Simulation summary

crystal & space group & method & remark & mixing enthalpy with respect to Cm In$_5$P$_4$Sb and Cm Ga$_5$P$_4$Sb [meV atom⁻¹] \\
\hline
In2Ga3P4Sb & Cm & PBEsol+D3(BJ) & doubtful: it includes the strain energy of another functional's geometry & 8.564 \\
InGa4P4Sb & Cm & PBEsol+D3(BJ) & doubtful: it includes the strain energy of another functional's geometry & 6.530 \\